According to HSE03, a sheet of Sb4SeS5 (remark: doubtful: it includes the strain energy of another functional's geometry) has an E_mix (reference: Sb2S3 and Sb2Se3 sheets of the same type) of 2.030 meV per atom.
At the MACE-MPA-0+D3(BJ) (machine-learned potential) level, a freestanding sheet of Sb4Se5S shows an E_mix (reference: Sb2S3 and Sb2Se3 sheets of the same type) of -0.591 meV per atom.